First-principles data

2H-aluminum nitride, Ge–Zn defect pair (Ge_{Al}–Zn_{Al}), charge -1, spin 1/2, about C1 symmetry, nucleus: N with 3 Al at 1.87 to 1.89 Å and 1 Ge at 1.99 Å, 1.99 Å from the atom with the most spin | PBEsol on HSE06 geometries (remark: this charge is never the stable one) | isotropic ¹⁴N hfcc 70.5 MHz | dipolar hyperfine coupling T of ¹⁴N (A∥ = A_iso + 2T) 5.53 MHz | ¹⁴N nuclear quadrupole coupling constant 1.50 MHz | spin-up minus spin-down electron count in the atom's Voronoi cell 0.132 electrons